{"compound": "oxygen interstitial close to the amorphous HfO2/amorphous In2O3 interface", "system": "3.4 Å from interface 2 in a-HfO2, coordinated by 3 Hf and 1 O in the 0 charge state and by 3 Hf in the -2 charge state", "method": "TASK", "remark": "one site in one model; a metastable level in HSE06; the same calculation in HSE06 missed its lab check", "thermodynamic transition level ε(0/-1) relative to the valence band maximum of amorphous In2O3 [eV]": 1.81}